DFT results

HSE12s predicts that LiNi2 in Pnma (on the lattice of MgNi2) has a calculated bandgap energy of 0.00 eV.
PBEsol gives rhombohedral Mn2NiMoO6 in R3 (remark: doubtful) a calculated bandgap energy of 0.00 eV.
SG4 gives monoclinic C6H4S4 in P2_1/c a calculated bandgap energy of 1.22 eV.
mTASK predicts that triclinic Ta3NbO10 in P1 (+1.5% uniaxial strain along [100]) has a calculated bandgap energy of 4.12 eV.
SCAN0 predicts that In2B2N3As in Imm2 has a calculated bandgap energy of 1.50 eV.
PBEsol+DMFT predicts that cubic NbAu2Zn in Fm-3m has a calculated bandgap energy of 0.00 eV.
LDA gives orthorhombic SbH3 (antimony(III) hydride) in Ama2 a calculated bandgap energy of 2.53 eV.
HSE06 gives PbHg2Zn3Se6 in Pmm2 (on the lattice of CdHg2Zn3Se6) a calculated bandgap energy of 1.35 eV.